r2SCAN meta-GGA predicts that AlBaCsF6 (F-43m, cubic) has a density of 4.64 g/cm³ and a cohesive energy (E_coh) of 5.10 eV/atom.
r2SCAN meta-GGA gives tolovkite (IrSbS) (P213) a density of 10.26 g/cm³, a formation energy with respect to competing phases of -110 meV per atom and a cohesive energy (E_coh) of 4.80 eV/atom. Experimentally, IrSbS (P213) has a density of 10.5 g/cm³ (tolovkite, calculated from X-ray cell).
r2SCAN meta-GGA predicts that Ho2NiPt7 (I4/mmm, tetragonal) has a density of 17.94 g/cm³, a formation energy with respect to competing phases of 23 meV per atom and a density of states at the Fermi level of 0.72 per eV per atom.
r²SCAN+D4 predicts that P2S8 (Cc) has a density of 2.17 g/cm³ and a formation energy with respect to competing phases of 90 meV per atom.
r2SCAN meta-GGA predicts that As2Hf6Pt (P-6, hexagonal) has a density of 13.45 g/cm³, a formation energy with respect to competing phases of 43 meV per atom, a cohesive energy (E_coh) of 6.35 eV/atom and a density of states at the Fermi level of 0.58 per eV per atom.
r2SCAN meta-GGA predicts that As7K2Na (Cc, monoclinic) has a density of 3.33 g/cm³ and a cohesive energy (E_coh) of 2.69 eV/atom.
r2SCAN meta-GGA gives CuS3TlZr (Cmcm, orthorhombic) a density of 5.81 g/cm³, a formation energy with respect to competing phases of -29 meV per atom and a cohesive energy (E_coh) of 4.60 eV/atom.
r²SCAN+rVV10 gives BiBr6K3 (P2_1/c, monoclinic) a density of 3.80 g/cm³, a formation energy with respect to competing phases of 17 meV per atom and a cohesive energy (E_coh) of 2.96 eV/atom.
r²SCAN+rVV10 predicts that BLiO4Si (I-4, tetragonal) has a density of 2.80 g/cm³ and a cohesive energy (E_coh) of 6.26 eV/atom.
r2SCAN meta-GGA predicts that Mn2OSe (Pna2_1, orthorhombic) has a density of 4.82 g/cm³, a formation energy with respect to competing phases of 2 meV per atom and a cohesive energy (E_coh) of 4.38 eV/atom.
r²SCAN+rVV10 predicts that Na2Bi2Al3F17 (P-1) (no spin) has a density of 4.88 g/cm³ and a cohesive energy (E_coh) of 4.72 eV/atom.
r2SCAN meta-GGA predicts that ScSi2Zr (P2_1/m, monoclinic) has a density of 4.48 g/cm³, a formation energy with respect to competing phases of 6 meV per atom, a cohesive energy (E_coh) of 5.68 eV/atom and a density of states at the Fermi level of 0.36 per eV per atom.
r²SCAN+rVV10 predicts that AgSbSe4Tl2 (I-42m, tetragonal) has a density of 7.18 g/cm³, a formation energy with respect to competing phases of 23 meV per atom and a cohesive energy (E_coh) of 2.98 eV/atom.
r²SCAN+rVV10 gives Y6C2I7 (C2/m) a density of 5.46 g/cm³, a formation energy with respect to competing phases of -13 meV per atom, a cohesive energy (E_coh) of 4.75 eV/atom and a density of states at the Fermi level of 0.26 per eV per atom.
r2SCAN meta-GGA gives La2Ni6Zn11 (R32, rhombohedral) a density of 7.96 g/cm³, a cohesive energy (E_coh) of 3.03 eV/atom and a density of states at the Fermi level of 0.54 per eV per atom.
r2SCAN meta-GGA gives AsOsSb (Pmn2_1, orthorhombic) a density of 11.09 g/cm³, a formation energy with respect to competing phases of 22 meV per atom and a cohesive energy (E_coh) of 4.66 eV/atom.
DFT (PBEsol) gives Sc4Pt7Ga6 (Im-3m) a density of 11.88 g/cm³ and a density of states at the Fermi level of 0.30 per eV per atom.
r2SCAN meta-GGA gives CsP2 (R-3m, rhombohedral) a density of 3.17 g/cm³, a formation energy with respect to competing phases of 79 meV per atom, a cohesive energy (E_coh) of 2.98 eV/atom and a density of states at the Fermi level of 0.36 per eV per atom.
r2SCAN meta-GGA predicts that EuPtIn (Pnma) has a density of 10.95 g/cm³, a formation energy with respect to competing phases of -38 meV per atom, a cohesive energy (E_coh) of 4.38 eV/atom and a density of states at the Fermi level of 0.81 per eV per atom.
r2SCAN meta-GGA gives HMnNaO (I2_12_12_1, orthorhombic) a density of 3.03 g/cm³, a formation energy with respect to competing phases of 67 meV per atom and a cohesive energy (E_coh) of 3.43 eV/atom.
r2SCAN meta-GGA predicts that BaCu2O4Si (I4/mcm, tetragonal) has a density of 4.57 g/cm³ and a cohesive energy (E_coh) of 5.38 eV/atom.
r2SCAN meta-GGA gives FeO4Ru (I4_1md, tetragonal) a density of 5.92 g/cm³ and a cohesive energy (E_coh) of 5.05 eV/atom.
r2SCAN meta-GGA predicts that CaSnZn (P6_3/mmc, hexagonal) has a density of 4.95 g/cm³, a formation energy with respect to competing phases of 24 meV per atom, a cohesive energy (E_coh) of 2.84 eV/atom and a density of states at the Fermi level of 0.09 per eV per atom.
r2SCAN meta-GGA gives Ba2Sb (I4/mmm, tetragonal) a density of 5.03 g/cm³, a formation energy with respect to competing phases of 28 meV per atom and a density of states at the Fermi level of 0.54 per eV per atom. Experimentally, it has a density of 5.23 g/cm³ (La2Sb type, X-ray diffraction).